Calculated properties

Formula  Space group  Theory  Result
La$_{4}$Se$_{3}$S  Cmmm, #65  r2SCAN+rVV10  interband ε2 (0.5 eV) 70; interband ε2 (0.75 eV) 20; interband ε2 (1 eV) 8.0; interband ε2 (1.25 eV) 3.8; interband ε2 (1.5 eV) 2.9; interband ε2 (2 eV) 2.0
La$_{4}$Cu$_{3}$O$_{4}$S$_{4}$  I-42m, #121  r2SCAN meta-GGA  interband ε2 (0.5 eV) 0.14; interband ε2 (0.75 eV) 0.04; interband ε2 (1 eV) 0.29; interband ε2 (1.25 eV) 0.39; interband ε2 (1.5 eV) 0.48; interband ε2 (2 eV) 0.98
HfRhIrIn  F-43m, #216  r2SCAN meta-GGA  interband ε2 (3 eV) 17; interband ε2 (5 eV) 16
CaCu$_{2}$In$_{5}$  Immm, #71  r2SCAN meta-GGA  interband ε2 (3 eV) 12; interband ε2 (5 eV) 4.0
CaAgSb$_{2}$  P4/nmm, #129  r2SCAN+rVV10  interband ε2 (3 eV) 7.4; interband ε2 (5 eV) 6.7
Ru$_{2}$Te$_{3}$Se  Pm, #6  r2SCAN+rVV10  interband ε2 (3 eV) 16; interband ε2 (5 eV) 8.3
Y$_{6}$Ge$_{3}$SeS$_{2}$  C2/m, #12  r2SCAN meta-GGA  interband ε2 (3 eV) 8.1; interband ε2 (5 eV) 7.3
InZrS$_{2}$  R3m, #160  r2SCAN meta-GGA  interband ε2 (0.5 eV) 19; interband ε2 (0.75 eV) 23; interband ε2 (1 eV) 24; interband ε2 (1.25 eV) 11; interband ε2 (1.5 eV) 3.3; interband ε2 (2 eV) 1.4
NbMnGa$_{2}$  P4/mmm, #123  r2SCAN meta-GGA  interband ε2 (0.5 eV) 35; interband ε2 (0.75 eV) 36; interband ε2 (1 eV) 33; interband ε2 (1.25 eV) 39; interband ε2 (1.5 eV) 31; interband ε2 (2 eV) 21
NbGeSb  P4/nmm, #129  r2SCAN meta-GGA  interband ε2 (0.5 eV) 12; interband ε2 (0.75 eV) 15; interband ε2 (1 eV) 18; interband ε2 (1.25 eV) 12; interband ε2 (1.5 eV) 12; interband ε2 (2 eV) 17
Y$_{3}$NiIr$_{2}$Al$_{3}$  P-62m, #189  r2SCAN meta-GGA  interband ε2 (0.5 eV) 73; interband ε2 (0.75 eV) 55; interband ε2 (1 eV) 35; interband ε2 (1.25 eV) 29; interband ε2 (1.5 eV) 26; interband ε2 (2 eV) 22
BaZn3Sb3  P63/m  r2SCAN+rVV10  interband ε2 (0.5 eV) 18; interband ε2 (0.75 eV) 13; interband ε2 (1 eV) 9.3; interband ε2 (1.25 eV) 8.7; interband ε2 (1.5 eV) 5.5; interband ε2 (2 eV) 4.4
RhPt2Cu  R-3m  r2SCAN meta-GGA  interband ε2 (0.5 eV) 178; interband ε2 (0.75 eV) 112; interband ε2 (1 eV) 61; interband ε2 (1.25 eV) 36; interband ε2 (1.5 eV) 27; interband ε2 (2 eV) 21
Sr$_{2}$Ni$_{4}$SnAs$_{3}$  P-4m2, #115  r2SCAN meta-GGA  interband ε2 (3 eV) 7.2; interband ε2 (5 eV) 7.4
Ca$_{3}$Al$_{11}$  Immm, #71  r2SCAN meta-GGA  interband ε2 (3 eV) 18; interband ε2 (5 eV) 3.8
Nb$_{2}$RhS$_{6}$  C2/m, #12  r2SCAN+rVV10  interband ε2 (0.5 eV) 9.5; interband ε2 (0.75 eV) 11; interband ε2 (1 eV) 5.8; interband ε2 (1.25 eV) 5.1; interband ε2 (1.5 eV) 5.5; interband ε2 (2 eV) 8.5